Calculated properties

Task: estimate the harmonic transition-state theory on optB88-vdW//rev-vdW-DF2 result for the elementary step CHCCHCCCH* + * → CHCCCHCC* + H* on Ru(10-11) (remark: the same calculation in rev-vdW-DF2 missed its lab check on barriers).
Answer: log10 of the rate constant of the forward reaction in s⁻¹ at 200 °C 5.3, log10 of the rate constant of the forward reaction in s⁻¹ at 300 °C 6.7, log10 of the rate constant of the forward reaction in s⁻¹ at 400 °C 7.7 and log10(k<sub>rev</sub>/s⁻¹) at 300 °C, per site at unit coverages 5.5

Task: estimate the harmonic transition-state theory on r2SCAN+rVV10//rev-vdW-DF2 result for the reaction RuH(PF3)4* → Ru(PF3)4* + H* on Al-terminated RuAl(100) (remark: the same calculation in rev-vdW-DF2 missed its lab check on barriers; only an estimate, as no saddle converged).
Answer: log10 of the rate constant of the forward reaction in s⁻¹ at 200 °C 7.5, log10 of the rate constant of the forward reaction in s⁻¹ at 300 °C 8.4, log10 of the rate constant of the forward reaction in s⁻¹ at 400 °C 9.1 and log10(k<sub>rev</sub>/s⁻¹) at 300 °C, per site at unit coverages 6.5

Task: estimate the harmonic transition-state theory on optB88-vdW//rev-vdW-DF2 result for the reaction Al(CH3CH(CH3)O)(N(CH3)2)* → Al(CH3CH(CH3)O)* + N(CH3)2* on Al-terminated Al3Ti(110) (remark: the same calculation in rev-vdW-DF2 missed its lab check on barriers).
Answer: log10 of the rate constant of the forward reaction in s⁻¹ at 200 °C 2.5, log10 of the rate constant of the forward reaction in s⁻¹ at 300 °C 4.5, log10 of the rate constant of the forward reaction in s⁻¹ at 400 °C 6.0 and log10(k<sub>rev</sub>/s⁻¹) at 300 °C, per site at unit coverages 8.8

Q: What does harmonic transition-state theory on optB88-vdW//rev-vdW-DF2 give for the reaction SiHCH2CHCH2* → CH2CHCH2* + SiH* on Si-terminated IrSi(011) (axes b < a < c) (remark: the same calculation in rev-vdW-DF2 missed its lab check on barriers)?
A: The log10 of the rate constant of the forward reaction in s⁻¹ at 200 °C is 8.6, the log10 of the rate constant of the forward reaction in s⁻¹ at 300 °C is 9.6, the log10 of the rate constant of the forward reaction in s⁻¹ at 400 °C is 10.3 and the log10(k<sub>rev</sub>/s⁻¹) at 300 °C, per site at unit coverages is 9.7.

Task: estimate the harmonic transition-state theory on rev-vdW-DF2 result for the reaction AlH(CH<sub>3</sub>)<sub>2</sub>I* + ScI<sub>2</sub>* → AlH(CH<sub>3</sub>)I* + Sc(CH<sub>3</sub>)I<sub>2</sub>* on the Al/Sc-terminated Al<sub>3</sub>Sc(111) surface (remark: this method missed its lab check on barriers; close to its periodic image, so may depend on the cell's size; only an estimate, as no saddle converged).
Answer: log10(k<sub>f</sub>/s⁻¹) at 200 °C, per site at unit coverages 11.6, log10(k<sub>f</sub>/s⁻¹) at 300 °C, per site at unit coverages 11.9, log10(k<sub>f</sub>/s⁻¹) at 400 °C, per site at unit coverages 12.1 and log10(k<sub>rev</sub>/s⁻¹) at 300 °C, per site at unit coverages 9.3

Task: estimate the harmonic transition-state theory on optB88-vdW//rev-vdW-DF2 result for the reaction MoCpN* → Mo(Cp)* + N* on Mo(111) (remark: the same calculation in rev-vdW-DF2 missed its lab check on barriers).
Answer: log10 of the rate constant of the forward reaction in s⁻¹ at 200 °C 4.4, log10 of the rate constant of the forward reaction in s⁻¹ at 300 °C 5.9, log10 of the rate constant of the forward reaction in s⁻¹ at 400 °C 7.0 and log10(k<sub>rev</sub>/s⁻¹) at 300 °C, per site at unit coverages 2.6

Task: estimate the harmonic transition-state theory on optB88-vdW//rev-vdW-DF2 result for the elementary step Me-amd_ads + NH<sub>3</sub>_ads → HMe-amd_ads + NH<sub>2</sub>_ads on the (111) facet of Ir (HMe-amd: N,N'-dimethylacetamidine, Me-amd: N,N'-dimethylacetamidinate) (remark: the same calculation in rev-vdW-DF2 missed its lab check on barriers).
Answer: log10(k<sub>f</sub>/s⁻¹) at 200 °C, per site at unit coverages 2.2, log10(k<sub>f</sub>/s⁻¹) at 300 °C, per site at unit coverages 3.6, log10(k<sub>f</sub>/s⁻¹) at 400 °C, per site at unit coverages 4.6 and log10(k<sub>rev</sub>/s⁻¹) at 300 °C, per site at unit coverages 10.9

Q: What does harmonic transition-state theory on r2SCAN+rVV10//rev-vdW-DF2 give for the surface reaction TaF<sub>5</sub>* + SiH<sub>3</sub>* ⟶ TaF<sub>4</sub>* + SiH<sub>3</sub>F* on the Si-terminated TaSi<sub>2</sub>(10-12) slab (remark: the same calculation in rev-vdW-DF2 missed its lab check on barriers; the saddle is only one stage's, and another may be higher; DFT didn't follow the whole path)?
A: The log10(k<sub>f</sub>/s⁻¹) at 200 °C, per site at unit coverages is 4.8, the log10(k<sub>f</sub>/s⁻¹) at 300 °C, per site at unit coverages is 6.0, the log10(k<sub>f</sub>/s⁻¹) at 400 °C, per site at unit coverages is 6.9 and the log10(k<sub>rev</sub>/s⁻¹) at 300 °C, per site at unit coverages is 3.5.

Q: What does harmonic transition-state theory on optB88-vdW//rev-vdW-DF2 give for the reaction CH3N(CH2)CH2CH2N(CH3)CH3* → CH3N(CH3)CH2CH2NCH3* + CH2* on Si-terminated CoSi2(111) (remark: the same calculation in rev-vdW-DF2 missed its lab check on barriers)?
A: The log10 of the rate constant of the forward reaction in s⁻¹ at 200 °C is 8.4, the log10 of the rate constant of the forward reaction in s⁻¹ at 300 °C is 9.3, the log10 of the rate constant of the forward reaction in s⁻¹ at 400 °C is 9.9 and the log10(k<sub>rev</sub>/s⁻¹) at 300 °C, per site at unit coverages is 3.2.

Task: estimate the harmonic transition-state theory on rev-vdW-DF2 result for C<sub>2</sub>H<sub>6</sub>(a) → C<sub>2</sub>H<sub>5</sub>(a) + H(a) on the Si-terminated (111) face of TiSi<sub>2</sub>, Strukturbericht C54 (remark: this method missed its lab check on barriers).
Answer: log10 of the rate constant of the forward reaction in s⁻¹ at 200 °C -2.4, log10 of the rate constant of the forward reaction in s⁻¹ at 300 °C -0.1, log10 of the rate constant of the forward reaction in s⁻¹ at 400 °C 1.5, log10(k<sub>rev</sub>/s⁻¹) at 300 °C, per site at unit coverages 2.1 and log₁₀ of the surface reaction probability per collision from the gas phase at 300 °C -12.3

Q: What does harmonic transition-state theory on RPBE//rev-vdW-DF2 give for the elementary step NH<sub>3</sub>* + * → NH<sub>2</sub>* + H* on Rh(211)?
A: The log10 of the rate constant of the forward reaction in s⁻¹ at 200 °C is 3.1, the log10 of the rate constant of the forward reaction in s⁻¹ at 300 °C is 4.6, the log10 of the rate constant of the forward reaction in s⁻¹ at 400 °C is 5.7, the log10(k<sub>rev</sub>/s⁻¹) at 300 °C, per site at unit coverages is 2.5 and the log₁₀ of the surface reaction probability per collision from the gas phase at 300 °C is -4.7.

Task: estimate the harmonic transition-state theory on r2SCAN+rVV10//rev-vdW-DF2 result for H elimination from adsorbed cyclo[CH<sub>2</sub>CH<sub>2</sub>CH<sub>2</sub>CHCH] to adsorbed cyclo[CH<sub>2</sub>CH<sub>2</sub>CHCHCH] plus adsorbed H on the Al-terminated Al<sub>3</sub>Ta(110) surface (remark: the same calculation in rev-vdW-DF2 missed its lab check on barriers).
Answer: log10 of the rate constant of the forward reaction in s⁻¹ at 200 °C 2.8, log10 of the rate constant of the forward reaction in s⁻¹ at 300 °C 4.7, log10 of the rate constant of the forward reaction in s⁻¹ at 400 °C 5.9 and log₁₀ of the surface reaction probability per collision from the gas phase at 300 °C -8.5

Q: What does harmonic transition-state theory on rev-vdW-DF2 give for cleavage of hydrogen from surface-bound CH<sub>3</sub>NH<sub>2</sub>, with CH<sub>3</sub>NH and H both staying adsorbed, on tetragonal MoSi<sub>2</sub>(112) terminated by silicon (remark: this method missed its lab check on barriers)?
A: The log10 of the rate constant of the forward reaction in s⁻¹ at 200 °C is 5.1, the log10 of the rate constant of the forward reaction in s⁻¹ at 300 °C is 6.4, the log10 of the rate constant of the forward reaction in s⁻¹ at 400 °C is 7.4, the log10(k<sub>rev</sub>/s⁻¹) at 300 °C, per site at unit coverages is 0.5 and the log₁₀ of the surface reaction probability per collision from the gas phase at 300 °C is -0.3.

Task: estimate the harmonic transition-state theory on optB88-vdW//rev-vdW-DF2 result for the reaction Al(CH3CH(CH2)CH3)2* → Al(CH3CH(CH2)CH3)* + CH3CH(CH2)CH3* on Al/Ir-terminated IrAl(110) (remark: the same calculation in rev-vdW-DF2 missed its lab check on barriers).
Answer: log10 of the rate constant of the forward reaction in s⁻¹ at 200 °C 7.1, log10 of the rate constant of the forward reaction in s⁻¹ at 300 °C 8.1, log10 of the rate constant of the forward reaction in s⁻¹ at 400 °C 8.9 and log10(k<sub>rev</sub>/s⁻¹) at 300 °C, per site at unit coverages 6.8

Q: What does harmonic transition-state theory on optB88-vdW//rev-vdW-DF2 give for the reaction Al(CH3CH(CH2)CH3)3* → Al(CH3CH(CH2)CH3)2* + CH3CH(CH2)CH3* on Al-terminated θ-CuAl2(001) precovered with 2.7 CH3CH(CH2)CH3 per nm² (1.83 nm² cell) (remark: the same calculation in rev-vdW-DF2 missed its lab check on clean surfaces' barriers; the layer rearranges into a higher form than its reference, and a lower one may exist; it may split as it lands; the search may have missed a lower arrangement of the layer; no saddle, as the path falls straight to the products; may be too fast, as any rise to the separated fragments isn't counted)?
A: The log10 of the rate constant of the forward reaction in s⁻¹ at 200 °C is 10.6, the log10 of the rate constant of the forward reaction in s⁻¹ at 300 °C is 11.0 and the log10 of the rate constant of the forward reaction in s⁻¹ at 400 °C is 11.3.

Q: What does harmonic transition-state theory on optB88-vdW//rev-vdW-DF2 give for cleavage of fluorine from surface-bound WF<sub>2</sub>, with WF and F both staying adsorbed, on tetragonal WSi<sub>2</sub>(112) terminated by silicon (remark: the same calculation in rev-vdW-DF2 missed its lab check on barriers)?
A: The log10 of the rate constant of the forward reaction in s⁻¹ at 200 °C is 11.8, the log10 of the rate constant of the forward reaction in s⁻¹ at 300 °C is 11.9, the log10 of the rate constant of the forward reaction in s⁻¹ at 400 °C is 12.0 and the log10(k<sub>rev</sub>/s⁻¹) at 300 °C, per site at unit coverages is 0.7.

Q: What does harmonic transition-state theory on RPBE//rev-vdW-DF2 give for the reaction WCl6* + AlH2* → WCl5* + AlH2Cl* on W(110) (remark: only an estimate, as no saddle converged)?
A: The log10(k<sub>f</sub>/s⁻¹) at 200 °C, per site at unit coverages is 9.3, the log10(k<sub>f</sub>/s⁻¹) at 300 °C, per site at unit coverages is 9.9, the log10(k<sub>f</sub>/s⁻¹) at 400 °C, per site at unit coverages is 10.3 and the log10(k<sub>rev</sub>/s⁻¹) at 300 °C, per site at unit coverages is -20.4.

Q: What does harmonic transition-state theory on r2SCAN+rVV10//rev-vdW-DF2 give for the reaction Ni(dmap)* → Ni(CH3N(CH3)CHCH(CH3)O)* + H* on Si-terminated NiSi2(111) (dmap: 1-dimethylamino-2-propoxide) (remark: the same calculation in rev-vdW-DF2 missed its lab check on barriers; the barrier may be too low, as DFT didn't follow the whole path)?
A: The log10 of the rate constant of the forward reaction in s⁻¹ at 200 °C is -5.4, the log10 of the rate constant of the forward reaction in s⁻¹ at 300 °C is -2.0, the log10 of the rate constant of the forward reaction in s⁻¹ at 400 °C is 0.4 and the log10(k<sub>rev</sub>/s⁻¹) at 300 °C, per site at unit coverages is 0.7.

Task: estimate the harmonic transition-state theory on optB88-vdW//rev-vdW-DF2 result for the reaction Al(N(CH3)2)2* + TiCpCl3* → Al(N(CH3)2)2Cl* + TiCpCl2* on Al-terminated γ-TiAl(110) (remark: the same calculation in rev-vdW-DF2 missed its lab check on barriers; close to its periodic image, so may depend on the cell's size; a lower minimum lies just before the saddle).
Answer: log10(k<sub>f</sub>/s⁻¹) at 200 °C, per site at unit coverages 13.0, log10(k<sub>f</sub>/s⁻¹) at 300 °C, per site at unit coverages 13.1 and log10(k<sub>f</sub>/s⁻¹) at 400 °C, per site at unit coverages 13.1

Task: estimate the harmonic transition-state theory on r2SCAN+rVV10//rev-vdW-DF2 result for the reaction CNH* → CN* + H* on Al/Ni-terminated NiAl(110) (remark: the same calculation in rev-vdW-DF2 missed its lab check on barriers).
Answer: log10 of the rate constant of the forward reaction in s⁻¹ at 200 °C 4.8, log10 of the rate constant of the forward reaction in s⁻¹ at 300 °C 6.3, log10 of the rate constant of the forward reaction in s⁻¹ at 400 °C 7.3 and log10(k<sub>rev</sub>/s⁻¹) at 300 °C, per site at unit coverages 2.8

Q: What does harmonic transition-state theory on RPBE//rev-vdW-DF2 give for the reaction NiCp(NO)* → Ni(NO)* + (Cp)* on Ni/Si-terminated NiSi(111) (remark: DFT didn't follow the whole path)?
A: The log10 of the rate constant of the forward reaction in s⁻¹ at 200 °C is -3.2, the log10 of the rate constant of the forward reaction in s⁻¹ at 300 °C is -0.4, the log10 of the rate constant of the forward reaction in s⁻¹ at 400 °C is 1.5, the log10(k<sub>rev</sub>/s⁻¹) at 300 °C, per site at unit coverages is -5.2 and the log₁₀ of the surface reaction probability per collision from the gas phase at 300 °C is -6.7.

Q: What does harmonic transition-state theory on optB88-vdW//rev-vdW-DF2 give for the step in which adsorbed C<sub>2</sub>H<sub>5</sub> and adsorbed O react to give adsorbed C<sub>2</sub>H<sub>4</sub> and adsorbed OH on Ni(111) (remark: the same calculation in rev-vdW-DF2 missed its lab check on barriers)?
A: The log10(k<sub>f</sub>/s⁻¹) at 200 °C, per site at unit coverages is 3.4, the log10(k<sub>f</sub>/s⁻¹) at 300 °C, per site at unit coverages is 5.0, the log10(k<sub>f</sub>/s⁻¹) at 400 °C, per site at unit coverages is 6.2 and the log10(k<sub>rev</sub>/s⁻¹) at 300 °C, per site at unit coverages is 3.9.

Task: estimate the harmonic transition-state theory on optB88-vdW//rev-vdW-DF2 result for the reaction SiH2F* → SiHF* + H* on Ru/Si-terminated CsCl-type RuSi(110) (remark: the same calculation in rev-vdW-DF2 missed its lab check on barriers).
Answer: log10 of the rate constant of the forward reaction in s⁻¹ at 200 °C 8.1, log10 of the rate constant of the forward reaction in s⁻¹ at 300 °C 9.1, log10 of the rate constant of the forward reaction in s⁻¹ at 400 °C 9.8 and log10(k<sub>rev</sub>/s⁻¹) at 300 °C, per site at unit coverages 10.5

Task: estimate the harmonic transition-state theory on RPBE//rev-vdW-DF2 result for the reaction MoO2(HCl)N* → MoO2N* + HCl* on Mo/N-terminated β-Mo2N(001) (remark: only an estimate, as no saddle converged; further bonds break past the saddle).
Answer: log10 of the rate constant of the forward reaction in s⁻¹ at 200 °C 12.2, log10 of the rate constant of the forward reaction in s⁻¹ at 300 °C 12.4, log10 of the rate constant of the forward reaction in s⁻¹ at 400 °C 12.5 and log10(k<sub>rev</sub>/s⁻¹) at 300 °C, per site at unit coverages 13.1